Simulation summary

Formula	System	Theory	Remark	Result
unmodified α-Al₂O₃(0001) surface	reaction Al(CF3COO)* + CF3COOH(g) → Al(CF3COO)2* + H* (on O) at a top Al atom (originally bonded to 3 O), in-plane supercell area: 1.37 nm2	HSE06-D3(BJ)//r2SCAN+rVV10	not checked against measurements; a state may be metastable	reaction energy ΔE for taking up the ligand -3.06 eV
amorphous In-Zn oxide (In:Zn = 1:3)	Zn atom (neighbours O at 1.96, 1.99 and 2.05 Å; H at 1.65 Å; nearest metal Zn at 3.02 Å; 1.65 Å from the defect) at an O vacancy holding one H (charge 0; as H on metal; the missing O was bonded to 2 In and 2 Zn; nearest metals Zn at 2.0 Å, In at 2.1 Å, In at 2.4 Å, Zn at 3.0 Å and Zn at 3.1 Å)	LAK on r2SCAN geometries	a learned potential made the glass; this form is never the stable one in HSE06	local s spin magnetization inside the PAW sphere 0.013 electrons; p spin population ρ_p inside the atom's PAW sphere 0.016 electrons; d spin density integrated over the atom's PAW sphere 0.006 electrons